Simulation summary

crystal; theory; remark; valence offset (film less substrate) [eV]; conduction offset (film less substrate) [eV]
trigonal Ge₂Sb₂Te₅ (0001)/cubic Si (100) heterointerface, fit 4; r2SCAN+rVV10 with HSE06 band edges; -; 0.720; -0.0624
rhombohedral GeTe (112̄0)/tetragonal HfO₂ (001) heterointerface; r2SCAN+rVV10 with HSE06 band edges; -; 4.27; -1.33
cubic SrN₂O₆ (100)/tetragonal CaHI (001) heterointerface; r2SCAN+rVV10 with HSE06 band edges; -; -2.55; -0.687
orthorhombic FeP₂ (101)/cubic ZnSe (100) heterointerface; r2SCAN+rVV10 with HSE06 band edges; -; 0.442; -0.285
cubic GaP (100)/orthorhombic Rh₂O₃ (100) heterointerface; r2SCAN+rVV10 with HSE06 band edges; -; 0.808; 0.458
rhombohedral TlErS₂ (0001)/hexagonal MoTe₂ (0001) heterointerface; r2SCAN+rVV10 with HSE06 band edges; 4f levels left out; 0.844; 1.45
cubic Li₂O (111)/monoclinic ScAl₃N₄ (010) [wurtzite (11-20)] heterointerface; r2SCAN+rVV10 with HSE06 band edges; -; -0.669; 0.958
tetragonal InGaAs₂ (001) [zincblende (100)]/trigonal Te (101̄0) heterointerface; r2SCAN+rVV10 with HSE06 band edges; -; -0.230; -0.0829
hexagonal BaTiSi₃O₉ (0001)/cubic Ge (111) heterointerface; r2SCAN+rVV10 with HSE06 band edges; -; -3.47; 0.927
tetragonal PrOBr (001)/cubic GaAs (100) heterointerface; r2SCAN+rVV10 with HSE06 band edges; 4f levels left out; -3.09; 0.987
cubic LaAlO₃ (110)/cubic ZnS (110) heterointerface; r2SCAN+rVV10 with HSE06 band edges; -; -2.05; -0.587
tetragonal TeO₂ (110)/cubic Si (111) heterointerface; r2SCAN+rVV10 with HSE06 band edges; -; -2.25; 0.756